Q: What does r2SCAN give for monoclinic Ba₂(TeO₂)(TeO₃) [Pm, #6]?
A: The per-atom electron population of the occupied O(2p) states is 5.0 and the oxygen 2p band centre (filled states only, valence band top at zero) is -4.01 eV.